zinc-blende GaSb in F-43m, (110) surface, 4.4 Å film; HSE06 hybrid DFT; ionization potential: 5.27 eV; vs measured: ionisation energy = 4.76 eV (single crystal, (110) face, photoelectric threshold)
Al2PCl in Pmn2_1, two-dimensional crystal, 1 layer; r2SCAN+D3(BJ); ionization potential: 6.29 eV
BiSb3Se2Te4 in Pm, two-dimensional crystal, 2 layers; PBE+rVV10L; ionization potential: 4.86 eV
M'-TaYO4 (010) surface, 16.6 Å film; DFT (PBE); ionization potential: 7.53 eV
Ge2Sb2Te5 (010) surface in Cm, 12.0 Å film; SCAN; ionization potential: 4.63 eV
Sn2S3Se in Pm, two-dimensional crystal, 1 layer; HSE06@PBE (remark: doubtful); ionization potential: 6.92 eV
zinc-blende AlP in F-43m, (110) surface, 17.4 Å film; PBE+D3(BJ); ionization potential: 5.72 eV
3R-InSe, two-dimensional crystal, 2 layers; HSE06 hybrid DFT; ionization potential: 6.05 eV
TiGeO4 (010) surface in Cmmm, 12.9 Å film; DFT (PBEsol); ionization potential: 7.79 eV
MoSeTe in P63mc, sheet, 2 layers; rev-vdW-DF2 (remark: doubtful); ionization potential: 5.73 eV
Bi3SbSeTe5 in Cm, two-dimensional crystal, 1 layer; PBE+D3(BJ) (remark: doubtful); ionization potential: 5.17 eV
MgS2 (11-20) surface in R-3m, 9.8 Å film; HSE06 hybrid DFT; ionization potential: 5.63 eV
Mg2Ge3O8, (100) film, about 10 Å thick (on the ordered crystal's own axes), with Zn for the outermost Mg; PBE+D3(BJ); ionization potential: 6.78 eV
zinc-blende InSb in F-43m, (110) surface, 11.7 Å film; HSE06 hybrid DFT; ionization potential: 4.90 eV; vs measured: ionisation energy = 4.77 eV (single crystal, (110) face, photoelectric threshold)
SrSbBr (100) surface in Fdd2, 6.2 Å film; rSCAN (remark: doubtful: the cells may differ in a second way, such as a distortion that only some of them made, so their differences needn't come from the stated change); ionization potential: 4.33 eV
GaInSe2 in Pm, two-dimensional crystal, 1 layer; HSE06@PBE; ionization potential: 6.40 eV